Simulation summary

Ge2SiSn2 (space group R3m), at 4 gigapascals
functional: HISS
density of states within about 0.2 eV of the Fermi level: 0.043 states/eV per atom

Zn3Hg3SeTe5 (space group Pmm2)
functional: r²SCAN
volume: 30.8 Å³/atom